Calculations on the (110) surface of MnTi2O4 (I41/a) (ending in Mn over O, from the bulk band edges) with DFT-HSE06 yield an E_vac − E_CBM of 3.00 eV.
With DFT-HSE06, we obtain for the (101) surface of CuCr2O4 (I41/amd) (ending in Cr over Cu, from the bulk band edges) an E_vac − E_CBM of 1.10 eV.